1. Sb2Te3 (antimony(III) telluride) (R-3m), neutral hydrogen interstitial (H_i), 35-atom cell: PBE+D3(BJ) displacement d_max of the most displaced host atom 0.209 Å